First-principles data

- Fe4Pt (I4/m): DFT-r2SCAN shortest Fe–Fe distance 2.49 Å, Fe–Pt nearest-neighbor distance 2.60 Å
- TiTaVIr (Pmmm): DFT-r2SCAN Ta–V nearest-neighbor distance 2.66 Å, Ti–Ir nearest-neighbor distance 2.66 Å
- Hf4CTe5 (C2/m): DFT-r2SCAN Hf–C nearest-neighbor distance 2.27 Å, Hf–Te nearest-neighbor distance 2.82 Å
- CuMnAsS4 (Imma): DFT-r2SCAN Cu–S nearest-neighbor distance 2.26 Å, Mn–S nearest-neighbor distance 2.38 Å, As–S nearest-neighbor distance 2.49 Å